With rVV10, we obtain for Sn₃Ge₈Pb [P3m1] ((112̄0) in-plane biaxial strain of -2.25%) an E_strained − E_unstrained of 7.947 meV atom⁻¹ and a ⟨σ_∥⟩ (tension positive) of -1.938 GPa.
With optB88-vdW, we obtain for SnGeSiO₆ [P312] (-4.5% biaxial (0001) strain at constant perpendicular cell length) an E_strained − E_unstrained of 83.64 meV atom⁻¹ and a ⟨σ_∥⟩ (tension positive) of -32.65 GPa.